1. hexagonal TmMgGa (202̄1) surface (space group P6̄2m): r2SCAN surface energy 1.30 J/m²
2. Gd2ZrO5 (space group C2/c), (100) surface: r2SCAN surface energy 1.08 J/m²
3. hexagonal molybdenum phosphide (MoP) (space group P6̄m2), (112̄2) face: r2SCAN surface energy 2.23 J/m²
4. monoclinic AgCd₂InS₄ (001) surface (space group Cm): r2SCAN (remark: may be polar) surface energy 0.52 J/m²
5. hexagonal trititanium aluminide (Ti₃Al) (space group P6₃/mmc), (303̄1) face: r2SCAN surface energy 2.19 J/m²
6. monoclinic MgSbF₅ (010) surface (space group P2₁/c): r2SCAN surface energy 0.31 J/m²
7. orthorhombic Ca₃AgSn₃ (110) surface (space group Imm2): r2SCAN surface energy 0.56 J/m²
8. ScHf5 (space group P-62m), (10-10) surface: r2SCAN surface energy 1.82 J/m²
9. hexagonal SrRh₆Si₄ (101̄2) surface (space group P6̄m2): r2SCAN surface energy 1.99 J/m²
10. trigonal HfTa₃C₂ (011̄4) surface (space group P3m1): r2SCAN surface energy 2.72 J/m²
11. CsCl-type indium monotelluride (210) surface: r2SCAN+rVV10 (remark: perhaps lowered by a distortion) surface energy 0.14 J/m²
12. orthorhombic NbPd₂ (110) surface (space group Immm): r2SCAN surface energy 1.96 J/m²
13. Ga11S16 (space group P-4m2), (210) surface: r2SCAN surface energy 0.31 J/m²
14. orthorhombic Rb₂SnAs₂ (100) surface (space group Ibam): r2SCAN+rVV10 surface energy 0.34 J/m²
15. rutile germania (310) surface (space group P4₂/mnm): r2SCAN+rVV10 surface energy 1.70 J/m²
16. rhombohedral Ta₃MnFe₈ (112̄0) surface (space group R3m): r2SCAN surface energy 2.82 J/m²
17. Mg2HgF6 (space group P-31m), (10-12) surface: r2SCAN surface energy 0.69 J/m²
18. monoclinic YNb₃O₉ (101̄) surface (space group P2₁/m): r2SCAN surface energy 1.06 J/m²
19. Zn3BeTe4 (space group P-43m), (310) surface: r2SCAN (remark: perhaps lowered by a distortion) surface energy 0.48 J/m²
20. SrBi3O6 (space group R-3), (01-12) surface: r2SCAN surface energy 0.20 J/m²
21. rhombohedral NaCa₃IrO₆ (112̄0) surface (space group R3̄c): r2SCAN surface energy 1.01 J/m²
22. cubic Hg₄SeS₃ (211) surface (space group P4̄3m): r2SCAN+rVV10 surface energy 0.34 J/m²
23. monoclinic rubidium molybdate (100) surface: r2SCAN surface energy 0.22 J/m²
24. orthorhombic YAlGe (010) surface (space group Cmcm): r2SCAN surface energy 1.33 J/m²